Simulation summary

rev-vdW-DF2 gives the reaction SiBr2Cl2* → SiBrCl2* + Br* on Si-terminated HfSi(210) (axes b < c < a) a TS Si···Br distance (bond cleavage) of 2.36 Å, an absolute value of the transition-state imaginary frequency, frozen slab of 74 1/cm, a net charge on the adsorbate at the saddle point (Bader partitioning) of -0.41 e and a zero-point energy contribution to the forward activation barrier of -0.02 eV.